We ran r²SCAN on orthorhombic PtLa2Ge3 (space group Pmm2) and found that its universal elastic anisotropy (AU) is 0.15.

When α-sodium vanadium trioxide (T = 300 K) is calculated with r²SCAN, the lattice thermal conductivity (κl) along [100] is 1.6 W m⁻¹ K⁻¹, the b-axis lattice thermal conductivity is 1.2 W m⁻¹ K⁻¹ and the κph ∥ c is 3.6 W m⁻¹ K⁻¹.

When monoclinic Pt2IrLa8 (space group C2/m) is calculated with r²SCAN, the principal component of the electric field gradient at the iridium site is -16.8 ×10²¹ V/m², the ηQ(Ir) is 0.52, the Ir quadrupolar coupling constant CQ (absolute value) is 331 MHz, the highest zero-field quadrupole resonance frequency of the Ir nuclei is 173 MHz, the principal component of the electric field gradient at the platinum site is 21.4 ×10²¹ V/m² and the ηQ(Pt) is 0.32.

When trigonal SnAuPdLa (space group P-3m1) is calculated with r²SCAN, the principal component of the electric field gradient at the gold site is 4.79 ×10²¹ V/m², the ηQ(Au) is 0.00, the Au quadrupolar coupling constant CQ (absolute value) is 63.4 MHz and the highest zero-field quadrupole resonance frequency of the Au nuclei is 31.7 MHz.

We ran r²SCAN with HSE06 band edges on Ir on Ti's site in rutile TiO2 (space group P42/mnm) (in the growth that favours it most) (remark: further charges may be stable) and found that its formation energy (EF = Eg/2) is 0.63 eV.

We ran r²SCAN+rVV10 on monoclinic IrBa6S2I3 (space group C2/m) and found that its minimum barium–iridium bond distance d_min is 3.03 Å, its minimum barium–sulfur bond distance d_min is 3.17 Å and its minimum barium–iodine bond distance d_min is 3.61 Å.

When monoclinic Sn2Pt2Sr (space group C2/m) is calculated with r²SCAN, the principal component of the electric field gradient at the platinum site is -19.4 ×10²¹ V/m² and the ηQ(Pt) is 0.55.

When hexagonal ZrCl3 (zirconium(III) chloride) (space group P63/mcm) is calculated with BLYP (remark: it relaxed far from the starting structure), the E_f is -1.88 eV per atom. Experimentally, ZrCl3 (phase not stated) has a formation enthalpy of -171 kcal/mol (298 K).